Sn6Co4Ca(001) in I-42m (4.6 Å film) was studied in r2SCAN+rVV10, where its workfunction equals 4.71 eV. Within r2SCAN, SnFeMnTa in F-43m is found to have a V/N of 14.1 Å³ per atom. Within EV93, a (110) film of Zr2MnRh (about 11 Å thick) is found to have a workfunction of 3.48 eV. Within PBEsol, the neutral V_{Al} defect in AlInTiHf in P4mm (32-atom cell) is found to have a near-Fermi-level density of states (DOS, window half-width ≈ 0.4 eV) of 0.835 states/eV per atom. A neutral Ir vacancy (site 3 of 3) in Ta3Ir5 in Cmmm (32-atom cell, Ir-rich) was studied in r2SCAN+SOC (remark: doubtful: it includes the strain energy of another functional's geometry), where its defect formation energy equals 2.73 eV. Pd4Cr(110) in I4/m (8.6 Å film) was studied in HISS (remark: not the ground state), where its calculated energy gap equals 0.00 eV. The neutral V_{Eu} defect in EuB6 in Pm-3m (28-atom cell) was studied in PBEsol, where its mean outward displacement of first-shell atoms from the defect site equals -0.009 Å and its greatest distance moved by any host atom equals 0.009 Å. Within r2SCAN, the neutral V_{As} defect in Zr4Sb2AsP in P-3m1 (32-atom cell, from the pure elements) is found to have a defect formation energy of 4.57 eV. Within PBEsol, a neutral Sc interstitial in ScCr2AlO6 in R3 (40-atom cell) is found to have a M_tot per cell of 21 μ_B and a largest atomic spin magnetic moment of 2.310 μ_B. The Te_{Se} defect (site 1 of 2) in Pd3Se4 in R-3m (1 in 16) was studied in r2SCAN (remark: doubtful: it includes the strain energy of another functional's geometry), where its substitution energy E_sub equals -0.03 eV. Within BEEF-vdW, Rh substituting for Co in Hf3Co2Cu3 in P31m (1 in 6) is found to have a near-Fermi-level density of states (DOS, window half-width ≈ 0.4 eV) of 0.741 states/eV per atom. Within DD-RSH-CAM, the neutral V_{Se} defect (next to 1 Mg and 3 Zn) in Zn4Mg2S3Se3 in Cm (48-atom cell) is found to have a calculated maximum bandgap in the neighbourhood of the Fermi energy of 3.252 eV and a calculated energy separation between the highest filled and lowest empty states of 3.252 eV. Within r2SCAN, the neutral V_{Ag} defect (next to 3 Ag and 9 Pt) in AgPt2 in P3 (36-atom cell) is found to have a mean outward displacement of first-shell atoms from the defect site of -0.056 Å and a greatest distance moved by any host atom of 0.068 Å. Mo3Nb2Ta(110) in P4/mmm (4.5 Å film) was studied in LDA, where its near-Fermi-level density of states (DOS, window half-width ≈ 0.2 eV) equals 1.313 states/eV per atom. Within r2SCAN, PtHfSr(100) in P4/nmm (11.7 Å film) is found to have a calculated energy gap of 0.00 eV. The neutral Li_{i} defect in Al4As3Sb in P3m1 (64-atom cell, from the pure elements) was studied in optB88-vdW (remark: doubtful: it includes the strain energy of another functional's geometry), where its defect formation energy equals 0.64 eV. The In_{Nb} defect in rock salt NbC (1 in 16) was studied in r2SCAN, where its near-Fermi-level density of states (DOS, window half-width ≈ 0.4 eV) equals 0.355 states/eV per atom. Within LDA, the Bi_{Pd} defect in PdSiS3 in C2/m (1 in 6) (remark: doubtful) is found to have a M_tot per cell of 0.000 μ_B and a largest atomic spin magnetic moment of 0.000 μ_B. The H_{O} defect (site 5 of 5) in B-type Y2O3 (1 in 18) was studied in r2SCAN, where its substitution energy E_sub equals 6.31 eV. The (10-11) surface of TiAg2 in P6/mmm (4.5 Å film) was studied in HISS (remark: doubtful: it includes the strain energy of another functional's geometry), where its surface energy equals 1.10 J m-2. BiY2Te(11-20) in R-3m (10.9 Å film) was studied in PBEsol, where its surface energy equals 0.91 J m-2. The (11-20) surface of RuCo2Ni2Al5 in Cm (6.1 Å film) was studied in HSE06, where its net spin moment equals 0.29 Bohr magnetons per atom. The Ni_{Si} defect in tetragonal SiS2 (1 in 8) was studied in CAM-B3LYP, where its calculated energy separation between the highest filled and lowest empty states equals 3.659 eV, its M_tot per cell equals 2 μ_B and its largest atomic spin magnetic moment equals 1.022 μ_B. Within PBEsol, the neutral V_{H} defect (site 1 of 2) in Cs5H4Br in C2/m (30-atom cell) is found to have a M_tot per cell of 1 μ_B and a largest atomic spin magnetic moment of 0.022 μ_B.